* ordered Au2Zn0.5Cd0.5SiSe4 [No. 6]: PET-OMat-S+D3(BJ) (machine-learned potential) bulk modulus K 38 GPa
* gamma′-tetracobalt nitride, point defect P_{N}, 1 in 8: LDA near-Fermi-level density of states (DOS, window half-width ≈ 0.4 eV) 1.294 states/eV per atom, electron spin polarization in an energy window around EF -63.21 %, total spin magnetic moment of the cell 45.7 μ_B, maximum local spin moment 1.903 μ_B
* Zn3Ni2Y [No. 191], point defect Hf_{Y}, 1 in 6: r2SCAN substitution energy E_sub 0.65 eV
* Rh4YLa2Sb3 [No. 115], point defect Rh_{Sb}^{0} (5-fold site), 30-atom cell: optPBE-vdW near-Fermi-level density of states (DOS, window half-width ≈ 0.4 eV) 0.707 states/eV per atom
* Ti3NbCo8 [Cm], Ag substituting for Ti (next to 12 Co and 4 Ti), 1 in 9: PBEsol (remark: doubtful: it relaxed to a cell whose proportions differ from the given one's by over 8%) near-Fermi-level density of states (DOS, window half-width ≈ 0.4 eV) 1.385 states/eV per atom
* FeSbSe [No. 14]: r2SCAN+rVV10 cell volume per atom 17.8 Å³ per atom
* ordered In0.25Ga0.5Al0.25Sb [No. 111], point defect Sn_{Ga}, 1 in 8: BEEF-vdW (remark: doubtful: it includes the strain energy of another functional's geometry) substitution energy E_sub 0.70 eV
* TiHf2N2 [No. 12]: PBEsol near-Fermi-level density of states (DOS, window half-width ≈ 0.4 eV) 0.448 states/eV per atom, Voigt–Reuss–Hill shear modulus 127.1 GPa, aggregate Young's modulus Y (VRH) 319.2 GPa, ν (Hill average) 0.256, polycrystalline longitudinal elastic wave velocity vl 5.877 km/s, shear sound speed (polycrystalline) 3.366 km/s
* AgAlO2 (silver aluminum oxide) [No. 194], point defect W_{Al}, 1 in 8: PBEsol (remark: doubtful: the moment doesn't fit the electron count, so bands are partly filled on this k-mesh) total spin magnetic moment of the cell 2.562 μ_B, maximum local spin moment 1.127 μ_B
* Ru3Sc4Si, film with its surfaces parallel to the (110) planes, about 9 Å thick (on the ordered crystal's own axes): HSE06 near-Fermi-level density of states (DOS, window half-width ≈ 0.2 eV) 0.536 states/eV per atom
* B4 magnesium selenide, point defect Na_{Mg}, 1 in 18: HSE06 substitution energy E_sub 2.74 eV
* GeSiN2O [No. 25], point defect v_{Ge}^{0}, 40-atom cell, from the pure elements: r2SCAN formation energy E_f 9.73 eV
* (110)-oriented Pd3Ti2 surface [No. 63], 4.4 Å film: HSE06 computed energy band gap 0.00 eV
* Mn4Ni3Co [No. 229]: PBEsol reflectance at 589 nm 55.21 %, RI at 589 nm 3.344, optical extinction coefficient at a wavelength of 589 nm 3.316, RI at 193 nm 0.963, optical extinction coefficient at a wavelength of 193 nm 1.622
* Ir4Ag2Rh [Cmcm]: r2SCAN+SOC (remark: doubtful: it includes the strain energy of another functional's geometry) mixing energy relative to Ir4Rh3 and Ir4Ag3 in the I4/mmm structure 115.3 meV atom⁻¹
* Ti6C3O2 [C2/m], (110) surface, 8.7 Å film: r2SCAN mean nearest-neighbour distance 2.028 Å, film thickness (nucleus to nucleus) 7.652 Å, separation of the closest pair of atoms 1.944 Å
* ordered Mg0.5Cd0.5S0.5Se0.5 [No. 123]: PBEsol computed energy band gap 0.00 eV
* BiNb4Zr4Sb3 [No. 38]: r2SCAN formation energy from the elements -0.54 eV atom⁻¹
* La6As2SeS3 [C2/m], neutral S vacancy (site 1 of 2), 36-atom cell, from the pure elements: MS-PBEl (remark: doubtful: it includes the strain energy of another functional's geometry) formation energy E_f 4.80 eV
* Heusler ZrNi2Ga [Fm-3m], (110) surface, 4.3 Å film: r2SCAN+SOC near-Fermi-level density of states (DOS, window half-width ≈ 0.2 eV) 0.936 states/eV per atom
* YSc6InN8 [P4/mmm], neutral Sc vacancy (site 3 of 3), 32-atom cell: PBEsol (remark: doubtful) total spin magnetic moment of the cell 0.190 μ_B, maximum local spin moment 0.032 μ_B
* (100)-oriented MgBa2As2 surface [No. 36], 4.5 Å film: HSE06 computed minimum direct band gap 1.501 eV
* Ca6SeTe5 [C2/m]: GLLB-SC hole effective mass (harmonic mean over directions) 0.412 m_e
* SnInPd4Ca2 [No. 164], point defect v_{Sn}^{0}, 32-atom cell, from the pure elements: PBEsol (remark: doubtful) formation energy E_f 2.92 eV
* In4Rh6NbTi [No. 139]: r2SCAN+rVV10 near-Fermi-level density of states (DOS, window half-width ≈ 0.4 eV) 0.671 states/eV per atom
* ZnNiCoHf [No. 216]: r2SCAN computed energy band gap 0.00 eV
* SnTiHfS6 [No. 146], isolated sheet, 1 layer: rVV10 computed energy band gap 0.55 eV
* W2Sc2C3 [No. 2]: PBEsol near-Fermi-level density of states (DOS, window half-width ≈ 0.4 eV) 0.341 states/eV per atom
* Rh3Ti4 [No. 148], point defect v_{Rh}^{0}, 28-atom cell: r2SCAN near-Fermi-level density of states (DOS, window half-width ≈ 0.4 eV) 0.946 states/eV per atom
* TaRh3 [R-3m], (0001) surface, 4.4 Å film: r2SCAN+SOC near-Fermi-level density of states (DOS, window half-width ≈ 0.2 eV) 1.019 states/eV per atom
* Nb2PdSe6 [No. 12], point defect Sb_{Se} (site 2 of 3), 1 in 30: rev-vdW-DF2 near-Fermi-level density of states (DOS, window half-width ≈ 0.4 eV) 0.280 states/eV per atom
* Mg2Au3Ag3 [Immm]: PBEsol near-Fermi-level density of states (DOS, window half-width ≈ 0.4 eV) 0.281 states/eV per atom